Calculated properties

θ-Al2O3 (C2/m), N migration by the vacancy mechanism, path: the lowest for long-range travel along one line, on O's site, paired with a vacancy of O, charge -1 by HSE06 (remark: a rival form or path lies close; not checked against measurements) → lowest principal value of the saddle's elastic dipole less the ground state's orientation average (positive if it expands the crystal) -3.4 eV, middle principal value of the saddle's elastic dipole less the ground state's orientation average (positive if it expands the crystal) 0.8 eV, highest principal value of the saddle's elastic dipole less the ground state's orientation average (positive if it expands the crystal) 12.3 eV
SiBr₃N(CH₃)₂(ads) → SiBr₂N(CH₃)₂(ads) + Br(ads) on clean Si-terminated ZrSi₂(021), axes c < a < b by harmonic transition-state theory on RPBE//rev-vdW-DF2 → log10 of the backward rate constant in s⁻¹ (300 °C, per site at unit coverages) -3.6, log10 of the reaction probability per collision from the gas (300 °C) -14.4
monoclinic HfO2 (P21/c), Nb on Hf's site next to interstitial H, net spin 1 μB at charge +1 and 0 μB at charge 0, in a metastable form at charge +1 by DD-r²SCAN (remark: a lower electronic state was found; one vibration describes it poorly; such barriers missed their lab check, and real ones can be far lower) → classical capture barrier from the configuration-coordinate curves (electron capture at charge +1) 0.00 eV, Marcus capture barrier (electron capture at charge +1) 0.00 eV
YAG (Y3Al5O12) (Ia-3d), Br on O's site by HSE06 (remark: a lower state may be missing; a charge may not be stable; the host's gap may be too narrow; this method missed its lab check) → transition level above valence band (+1/0) 5.92 eV, transition level below conduction band (+1/0) 0.37 eV
HCl-modified Ge(100) (3.1 HCl nm⁻² added to the bare p(2×2) buckled-dimer surface), recoil ejection of GeCl from the surface, GeCl with 3 Ge-Ge bonds to the surface given a translational kick straight out along the normal, its Ge starting 2.03 Å under the highest atom, in a 1.28 nm² cell at 0 K by PBEsol on r²SCAN geometries (remark: the same calculation in r2SCAN missed its lab check on differences between elements' cohesive energies) → frozen-atom removal energy (to take neutral GeCl far away with every atom frozen) 5.05 eV
CdSe (F-43m), (110) surface, 19.5 Å slab, relaxed in the 1×1 cell, cut between atomic planes 2.17 Å apart, with Cd and Se outermost on both sides, for the outermost Se atom by r2SCAN → outward displacement from the bulk site 0.18 Å, lateral displacement from the bulk site 0.14 Å, Bader charge -0.72 e, shortest Se-Cd distance 2.583 Å
Si–O bond cleavage in SiF₃-OSn(OH)₃ (tin silicate cluster model) by HF₂⁻ in aqueous solution, microsolvated by 3 extra waters, 1 mol/L etchant, associative route by ωB97M-V/SMD//B3LYP-D4 (remark: this method missed its lab check; includes the metal's uptake of water; the metal may hold too few waters; forms with a further bridge, which can be much lower, were left out) → electronic energy of the reactant complex relative to the separated reactants -124.6 kJ/mol, electronic energy of the first transition state relative to the separated reactants (Si-F forms and 2 H transfers) -110.7 kJ/mol, electronic energy of the first intermediate relative to the separated reactants (adduct) -150.0 kJ/mol, electronic energy of the second transition state relative to the separated reactants (2 H transfers) -119.6 kJ/mol, electronic energy of the second intermediate relative to the separated reactants (adduct) -145.7 kJ/mol, electronic energy of the third transition state relative to the separated reactants (Si-O forms and H transfer) -123.5 kJ/mol
F/Si(100)-(2×1) (1 ML, one F per dimer atom), surface F atom (bonded to Si, and to Zr of the adsorbate; 0.1 Å above the adsorbate-free surface's top heavy atom) beside intact adsorbed Zr(NMe2)4, θ = 0.85 nm⁻² by HSE06 ΔSCF on r²SCAN+rVV10 geometries (remark: its lab check passed, but had no case like this; at best metastable, as a reacted form is lower) → core-level F 1s binding energy (from the vacuum level of the adsorbate-free surface, calibrated to one measured line) 690.49 eV
an O vacancy near the interface of amorphous HfO2 on monolayer WSe2, 6.3 Å into the amorphous HfO2 from interface 1, total charge 0, reaction: among the atoms of the O vacancy + H2, a step that breaks Hf-O, Hf-O, Hf-O and Hf-H and forms Hf-H and Hf-O by HISS + transition-state theory with a kT/h prefactor (remark: one path at one site in one model; a more direct path may be much lower; the start differs between HSE06 and r2SCAN; not checked against measurements) → log10 of the zero-point-corrected forward rate per second (at 125 °C) 9.6, log10 of the zero-point-corrected forward rate per second (at 400 °C) 11.2
Ga-Zn-O in the amorphous phase (Ga:Zn at. ratio 2:1), O atom (bonded to 3 Ga; 2.85 Å from the defect) at interstitial H (charge +1; as a hydroxyl; nearest metals Zn at 2.4 Å, Ga at 2.5 Å, Ga at 2.8 Å, Ga at 2.8 Å and Ga at 2.9 Å) by r2SCAN (remark: such values missed their lab check; a learned potential made the glass; includes a lasting rearrangement of the glass) → quadrupole coupling C_Q of ¹⁷O 5.53 MHz, field-gradient asymmetry η 0.28
hydroxylated (101) surface of α-cristobalite SiO₂, 4.9 OH nm⁻², all single silanols, reaction O-GaMe2* + O3 → O-GaMe(OOOMe)* (oxidant's insertion; following O-H* + GaMe3 → O-GaMe2* + CH4; the grafted Ga is bonded to one O and one OH of the surface), surface cell area 1.63 nm² by RPBE//r²SCAN+rVV10 (remark: not checked against measurements; a higher saddle may lie on the way; a lower path may exist; its electronic state is in doubt; one determinant describes ozone poorly; the saddle covers only a later part of the step; the saddle may be that of another motion) → activation barrier (from the start of the path) 0.01 eV, transition-state energy (relative to the separated reactants) 0.01 eV
short-circuited Ti(0001)/Hf₀.₅Zr₀.₅O₂(001)/Ti(0001) capacitor with a polar Pca2_1 film, 8 cation planes thick, ordered alloy, hcp Ti strained to fit the film, abrupt single-domain model, polarization counted from cubic fluorite, polarized from bottom to top, with one O moved from the film's outermost layer into the electrode at the bottom interface, one per 79 Å², neutral cell by r²SCAN+rVV10 (remark: not checked against measurements; the film became distorted at an interface) → number of electrons that the defect gives the bottom electrode's own atoms (Bader) -1.57, number of electrons that the defect gives the top electrode's own atoms (Bader) 0.04, Bader charge of the moved O -1.51 e, depth of the moved O past the electrode's first metal plane 0.98 Å